Computed values

1. cubic CaIrP(001) slab [P2<sub>1</sub>3, no. 198], thickness t = 6.1 Å: hybrid DFT (HSE06) work function 3.72 eV
2. tetragonal YRh<sub>2</sub>Zn<sub>4</sub>(100) slab [P4<sub>2</sub>/mnm, no. 136], thickness t = 11.0 Å: DFT (r2SCAN) work function 4.10 eV
3. orthorhombic Zr<sub>3</sub>GeO(100) slab [Cmcm, no. 63], thickness t = 7.0 Å: DFT (r2SCAN) work function 3.12 eV
4. tetragonal Mg<sub>4</sub>Au<sub>5</sub>Al(101) slab [P4/mmm, no. 123], thickness t = 12.7 Å: DFT (LDA) work function 3.69 eV
5. tetragonal Hf<sub>2</sub>PdCu(110) slab [P4/mmm, no. 123], thickness t = 9.2 Å: rev-vdW-DF2 work function 4.16 eV
6. monoclinic Ni<sub>3</sub>AgSn<sub>2</sub>Bi(010) slab [Cm, no. 8], thickness t = 10.4 Å: HISS work function 4.56 eV
7. orthorhombic YSc<sub>2</sub>Cu(110) slab [Cmcm, no. 63], thickness t = 12.7 Å: DFT (r2SCAN) work function 3.34 eV
8. monoclinic Ir<sub>2</sub>Rh<sub>3</sub>(010) slab [P2<sub>1</sub>/m, no. 11], thickness t = 7.6 Å: r²SCAN+SOC work function 5.28 eV
9. tetragonal ScTi<sub>2</sub>Ga<sub>4</sub>(101) slab [I4/mmm, no. 139], thickness t = 16.6 Å: DFT (LDA) work function 4.64 eV
10. ZrNi3Ge2 [P63/mmc], (10-10) surface, 10.3 Å film: hybrid DFT (HSE06) work function 4.65 eV
11. rhombohedral Zr<sub>3</sub>VSe<sub>8</sub> [R-3m, no. 166], sheet, 1 ML: vdW-DF work function 5.77 eV
12. Pt<sub>8</sub>Pd, (110) film, ~12 Å slab cut parallel to {100} of the cubic parent structure, with Ir occupying the outermost Pt sites: MS1 work function 5.81 eV
13. monoclinic Ni<sub>3</sub>Si<sub>4</sub>(001) slab [C2/m, no. 12], thickness t = 4.5 Å: r²SCAN+rVV10 work function 4.63 eV
14. trigonal Pd<sub>2</sub>SnSe<sub>3</sub>(0001) slab [P-3m1, no. 164], thickness t = 10.0 Å: DFT-PBEsol work function 4.62 eV
15. tetragonal Ti<sub>5</sub>Pd<sub>3</sub>(110) slab [P4/mmm, no. 123], thickness t = 10.2 Å: vdW-DF2 work function 3.75 eV
16. Pt2NiAg, (11-20) film, about 8 Å thick, with Au for the outermost Ag: DFT (r2SCAN) work function 4.87 eV
17. Hf2MoPtSi2 [Pmc21], (010) surface, 15.4 Å film: rev-vdW-DF2 work function 4.43 eV
18. NpCl3 [P63/m], (0001) surface, 8.4 Å film: DFT-PBEsol (remark: doubtful) work function 4.47 eV
19. tetragonal LuAu<sub>4</sub>(101) slab [I4/m, no. 87], thickness t = 10.5 Å: hybrid DFT (HSE06) work function 4.73 eV
20. tetragonal Ir<sub>4</sub>CuAl<sub>5</sub>(110) slab [P4/mmm, no. 123], thickness t = 6.3 Å: DFT (r2SCAN) work function 5.02 eV
21. orthorhombic NiCu<sub>3</sub>(001) slab [Pmmn, no. 59], thickness t = 4.3 Å: r²SCAN+rVV10 work function 4.88 eV
22. tetragonal TiMo<sub>2</sub>Al<sub>2</sub>(100) slab [P4/mbm, no. 127], thickness t = 10.1 Å: hybrid DFT (HSE06) work function 4.15 eV
23. tetragonal HfZr<sub>2</sub>Ag(110) slab [P4/mmm, no. 123], thickness t = 11.1 Å: r²SCAN+D3(BJ)-ATM work function 3.84 eV
24. RuB<sub>2</sub>, (110) film, slab thickness of about 7 Å: DFT (r2SCAN) work function 5.37 eV
25. FrCrSe2 [R3m], (11-20) surface, 5.8 Å film: DFT-PBEsol work function 2.99 eV
26. CaNiCN, (100) film, about 9 Å thick (on the ordered crystal's own axes), with Pb for the outermost Ca: DFT (r2SCAN) work function 3.90 eV
27. orthorhombic LuB<sub>2</sub>C(010) slab [Pbam, no. 55], thickness t = 13.5 Å: SG4 work function 3.47 eV
28. CrB-type NbB [Cmcm], (100) surface, 9.8 Å film: optB88-vdW work function 4.24 eV; vs experiment: NbB (Cmcm): work function 3.61 eV (298 K)
29. tetragonal Ru<sub>2</sub>Al<sub>3</sub>(101) slab [I4/mmm, no. 139], thickness t = 9.0 Å: mTASK work function 3.20 eV
30. tetragonal RuIr<sub>4</sub>Co<sub>3</sub>(110) slab [P4/mmm, no. 123], thickness t = 7.5 Å: DFT (r2SCAN) (remark: doubtful) work function 5.02 eV
31. trigonal Cs<sub>2</sub>BiF<sub>6</sub>(10-10) slab [P-3m1, no. 164], thickness t = 22.4 Å: HISS work function 5.62 eV
32. tetragonal Au<sub>3</sub>Cu(100) slab [I4/mmm, no. 139], thickness t = 9.9 Å: DFT (LDA) work function 5.06 eV